First-principles data

formula  space group  case  functional  result  observed
Li<sub>5</sub>PS  No. 123  -  HSE06  length of lattice vector a 4.045 Å; c-axis lattice parameter 5.961 Å; mass per unit volume 1.664 g cm⁻³; mean nearest-neighbour distance 2.484 Å  -
Pb3Si2Ge  Cm  -  r²SCAN  length of lattice vector a 7.669 Å; b-axis lattice constant 13.14 Å; c-axis lattice parameter 4.402 Å; mass per unit volume 6.861 g cm⁻³; mean nearest-neighbour distance 2.556 Å; average distance from Pb to its 4 nearest neighbors 2.804 Å  -
YPdZn<sub>4</sub>  No. 160  -  r²SCAN  length of lattice vector a 5.157 Å; c-axis lattice parameter 12.95 Å; mass per unit volume 7.629 g cm⁻³; mean nearest-neighbour distance 2.721 Å  -
rock salt sodium bromide  -  1.5 GPa  PBEsol  length of lattice vector a 5.811 Å; mass per unit volume 3.483 g cm⁻³; mean nearest-neighbour distance 2.906 Å; d<sub>min</sub>(Na–first shell) 2.906 Å; maximum first-shell Na–neighbour separation r<sub>max</sub> 2.906 Å; volumetric strain -5.820 %  NaBr (cubic, Fm-3m) at ambient pressure: a = 5.96 Å (single crystal), density 3.2 g/cm³ (298 K)
CuAl<sub>5</sub>  No. 12  -  r²SCAN  length of lattice vector a 4.862 Å; b-axis lattice constant 2.812 Å; c-axis lattice parameter 13.25 Å; mass per unit volume 3.637 g cm⁻³; mean nearest-neighbour distance 2.693 Å; average distance from Cu to its 12 nearest neighbors 2.694 Å  -
SiSSe  No. 46  biaxially strained by -1% in the (010) plane  HSE06+D3  length of lattice vector a 5.624 Å; b-axis lattice constant 10.54 Å; c-axis lattice parameter 5.671 Å; mass per unit volume 2.749 g cm⁻³; mean nearest-neighbour distance 2.173 Å; d<sub>min</sub>(Se–first shell) 2.264 Å  unstrained SiSSe (phase not stated): density 2.67 g/cm³ (orthorhombic, shock-synthesised, X-ray density)
α-titanium  No. 194  +2% [0001] uniaxial strain  PBEsol  length of lattice vector a 2.885 Å; c-axis lattice parameter 4.678 Å; mass per unit volume 4.716 g cm⁻³; mean nearest-neighbour distance 2.871 Å; d<sub>min</sub>(Ti–first shell) 2.871 Å; maximum first-shell Ti–neighbour separation r<sub>max</sub> 2.885 Å  unstrained Ti (P63/mmc): a = 2.95, c = 4.683 Å (293 K); unstrained Ti (α, hexagonal, P63/mmc): density 4.5 g/cm³
Ir<sub>5</sub>Pt  No. 65  biaxially strained by +2% in the (001) plane  r²SCAN  length of lattice vector a 3.932 Å; b-axis lattice constant 11.84 Å; c-axis lattice parameter 3.791 Å; mass per unit volume 21.75 g cm⁻³; mean nearest-neighbour distance 2.696 Å; d<sub>min</sub>(Ir–first shell) 2.678 Å  -